Simulation summary

According to MS1, trigonal Sn3Ge8Si (P3m1) has a calculated gap between filled and empty levels of 0.000 eV.
According to HSEsol, a (001) film of Rb2HgGeSe4 (about 14 Å thick (on the ordered crystal's own axes), with Te for the outermost Se) (remark: doubtful: the cells may differ in a second way, such as a distortion that only some of them made, so their differences needn't come from the stated change) has a calculated band gap of 1.33 eV.